First-principles data

crystal	system	method	remark	result
TiO2 in the rutile structure with Hf occupying 1 of the Ti sites in 8 formula units	C2/m phase in a (001) film, misfit strain um = 0%, referred to ideal rutile axes a ≤ b	PBEsol on r2SCAN+rVV10 geometries	this method missed its lab check	optical permittivity along a 6.80; optical permittivity along b 6.80; optical permittivity along c 8.11
an O vacancy holding one H in amorphous In-Zn oxide (In:Zn = 1:1)	mean over 5 sites with 1 In + 3 Zn around the site	HSE06	a learned potential made the glass; not checked against measurements; in r2SCAN it would probably ionise first at some sites	lowest single-hop barrier (charge +1, from H on metal to a hydroxyl) 1.22 eV
the gas-phase reaction SiI3N(C(CH3)(NCH3))(CH3) → CH3NC(CH3)NCH2 + SiHI3	-	r2SCAN+rVV10//PBE0-D3(BJ)	the same calculation in ωB97M-V missed its lab check on main-group barriers; the saddle lies below the separated products	activation enthalpy at 298 K (one step) 218.6 kJ/mol
amorphous gallium-zinc oxide (1:5 Ga:Zn)	Zn atom (bonded to 3 O; to 4 O without the defect; 1.96 Å from the defect) at an O vacancy (charge 0; the missing O was bonded to 4 Zn; nearest metals Zn at 1.5 Å, Zn at 1.7 Å, Zn at 2.0 Å, Zn at 2.1 Å and Zn at 2.8 Å)	r²SCAN	such values missed their lab check; a learned potential made the glass	quadrupole coupling C_Q of ⁶⁷Zn 24.0 MHz; field-gradient asymmetry η 0.84
the reaction SiHOH* → SiOH* + H* on Si-terminated tetragonal MoSi2(112)	-	harmonic transition-state theory on RPBE//rev-vdW-DF2	the surface itself rearranges	log10 of the backward rate constant in s⁻¹ (300 °C, per site at unit coverages) 4.3
the reactant complex of the gas-phase reaction Al(CH3CH(CH3)O)(CH3)2 + Si(OH)3(Si(OH)3) → Al(Si(OH)3)(CH3)2 + Si(OH)3(OCH(CH3)2)	singlet; second reactant: a molecular model of an oxygen vacancy, which is an Si-Si bond; surface modeled: silica	PW6B95-D3(BJ)//ωB97X-D3(BJ)	not checked against measurements	enthalpy at 298 K relative to the separated reactants -117.1 kJ/mol
gaseous CClI	name: chloroiodomethylene	ωB97M-V//ωB97X-D3(BJ)	-	electronic energy of the triplet relative to the singlet 0.62 eV
B-substituted wurtzite Al0.75Sc0.25N (8.33% cation-site substitution)	(0001) film, -3% biaxial strain, one Al32Sc12B4N48 SQS	r2SCAN+rVV10	-	effective coordination number of N 3.2; mean bond length of N 1.816 Å